{"compound": "CrWN2", "space_group": "P-3m1", "system": "-2% uniaxial strain along [0001]", "method": "SevenNet-l3i5 (machine-learned potential)", "energy relative to the unstrained structure [meV atom⁻¹]": 10.12, "uniaxial stress (+ tensile, − compressive) [GPa]": -16.57}
{"compound": "Na4CrF7", "space_group": "F-43m, cubic", "method": "PBE+U", "a [Å]": 9.392}